Computed values

- Tl2O (space group #166): HSE06 assured complexity factor of the holes in HSE06 26.2, assured density-of-states mass of the holes in HSE06 2.48 mₑ, complexity factor of the electrons in HSE06 6.2, electron mass in HSE06, in the lightest direction 0.16 mₑ, electron mass in HSE06, in the heaviest direction 0.37 mₑ, least vertical distance from the electrons' band to the next, near its edge, in HSE06 0.40 eV
- SrSnSe2 (space group #166): HSE06 assured complexity factor of the holes in HSE06 0.9, assured density-of-states mass of the holes in HSE06 0.34 mₑ, complexity factor of the electrons in HSE06 1.1, electron mass in HSE06, in the lightest direction 0.19 mₑ, electron mass in HSE06, in the heaviest direction 0.72 mₑ, least vertical distance from the electrons' band to the next, near its edge, in HSE06 1.14 eV
- CaCd2P2 (space group #164): HSE06 assured complexity factor of the holes in HSE06 1.3, assured density-of-states mass of the holes in HSE06 0.69 mₑ, complexity factor of the electrons in HSE06 0.9, electron mass in HSE06, in the lightest direction 0.14 mₑ, electron mass in HSE06, in the heaviest direction 0.19 mₑ, least vertical distance from the electrons' band to the next, near its edge, in HSE06 0.19 eV